Computed values

r2SCAN+rVV10 predicts that a free-standing HfO2 slab (parent phase: antipolar orthorhombic Pbca, orientation: (001), cation layers: 8) (indexed on a 10.0 × 5.2 × 5.0 Å cell, bare) (remark: not checked against measurements) has an average metal–oxygen bond distance for surface O bonded to 2 cations of 1.97 angstrom, an average Bader charge of 2-fold coordinated surface O of -1.22 e, an average metal–oxygen bond distance for surface O bonded to 3 cations of 2.11 angstrom, an average Bader charge of 3-fold coordinated surface O of -1.30 e, an average metal–oxygen bond distance for surface O bonded to 4 cations of 2.18 angstrom and an average Bader charge of 4-fold coordinated surface O of -1.33 e.
HSE06 on r2SCAN geometries predicts that an O atom (bonded to 1 In, 1 Ga and 1 Zn; 3.07 Å from the defect) at an O vacancy holding one H (charge +1; as H on metal; the missing O was bonded to 3 In; nearest metals In at 2.1 Å, In at 2.1 Å, In at 2.2 Å, Zn at 2.9 Å and Ga at 3.4 Å) in amorphous InGaZnO4 (cooled at 3 K/ps) (remark: such values missed their lab check; a learned potential made the glass) has a ¹⁷O quadrupolar coupling constant C_Q of 4.80 MHz.